1. amorphous InGaZnO4, metal with a share of the trapped electrons at interstitial H (charge -1; with two electrons trapped on metals): HSE06 on r²SCAN geometries (remark: such values missed their lab check; a learned potential made the glass; some sites may ionize in a larger cell; some sites include a lasting rearrangement of the glass; most sites are probably less stable than at charge +1) size of the quadrupole coupling C_Q of ⁷¹Ga (mean over 18 sites where that is Ga) 20.6 MHz, size of the quadrupole coupling C_Q of ⁷¹Ga (lowest of 18 sites where that is Ga) 7.5 MHz, size of the quadrupole coupling C_Q of ⁷¹Ga (highest of 18 sites where that is Ga) 36.6 MHz, scatter (1σ) of the size of the quadrupole coupling C_Q of ⁷¹Ga (over 18 sites where that is Ga) 6.9 MHz
2. amorphous 2:3:1 indium-gallium-zinc oxide, nearest metal to an H on metal at interstitial H (charge -1): HSE06 on r²SCAN geometries (remark: such values missed their lab check; a learned potential made the glass; most sites include a lasting rearrangement of the glass; most sites probably have a lower form) size of the quadrupole coupling C_Q of ⁷¹Ga (mean over 4 sites where that is Ga) 17.2 MHz, size of the quadrupole coupling C_Q of ⁷¹Ga (lowest of 4 sites where that is Ga) 10.2 MHz, size of the quadrupole coupling C_Q of ⁷¹Ga (highest of 4 sites where that is Ga) 26.9 MHz, scatter (1σ) of the size of the quadrupole coupling C_Q of ⁷¹Ga (over 4 sites where that is Ga) 7.5 MHz
3. amorphous 2:1:1 indium-gallium-zinc oxide, nearest metal to an H on metal at interstitial H (charge -1): r2SCAN (remark: such values missed their lab check; a learned potential made the glass; some sites include a lasting rearrangement of the glass; most sites probably have a lower form) size of the quadrupole coupling C_Q of ⁷¹Ga (highest of 7 sites where that is Ga) 28.9 MHz, scatter (1σ) of the size of the quadrupole coupling C_Q of ⁷¹Ga (over 7 sites where that is Ga) 9.6 MHz, size of the quadrupole coupling C_Q of ⁷¹Ga (mean over the 3 sites where it's bonded to 3 O and 1 H) 23.6 MHz, size of the quadrupole coupling C_Q of ⁷¹Ga (mean over the 4 sites where it's bonded to 4 O and 1 H) 10.5 MHz
4. amorphous In-Ga oxide (In:Ga = 1:5), metal with a share of the trapped electrons at an O vacancy holding one H (charge -1; with two electrons trapped on metals): r2SCAN (remark: such values missed their lab check; a learned potential made the glass; some sites include a lasting rearrangement of the glass; most sites are probably less stable than at charge +1) size of the quadrupole coupling C_Q of ⁷¹Ga (mean over 7 sites where that is Ga) 18.5 MHz, size of the quadrupole coupling C_Q of ⁷¹Ga (lowest of 7 sites where that is Ga) 6.2 MHz, size of the quadrupole coupling C_Q of ⁷¹Ga (highest of 7 sites where that is Ga) 25.0 MHz, scatter (1σ) of the size of the quadrupole coupling C_Q of ⁷¹Ga (over 7 sites where that is Ga) 6.4 MHz